DFT results

We ran r2SCAN ΔSCF on r2SCAN+rVV10 geometries on a C atom (in C8H19HfN2O2; bonded to 2 H, N and C; one of 2 alike) of the adsorbed product of the step O-Hf(NEtMe)3* + AcOH → O-Hf(NEtMe)2(OAc)* + HNEtMe (earlier: Hf(NEtMe)4 binds at O-H and loses NEtMe as HNEtMe) on (101) surface of α-cristobalite SiO2 with a single-silanol density of 4.9 nm⁻² (surface coverage 0.61 nm⁻²) (remark: not checked against measurements; the product may have lower forms) and found that its EB(C 1s) − EB(C 1s of C bonded to 2 H, N and C in gas-phase Hf(NEtMe)4) is -0.26 eV, its ΔEIS(C 1s) relative to C bonded to 2 H, N and C in gaseous Hf(NEtMe)4 is 0.33 eV and its final-state effect on the C 1s core-level binding-energy shift relative to C bonded to 2 H, N and C in gas-phase tetrakis(ethylmethylamido)hafnium (TEMAH) is -0.59 eV.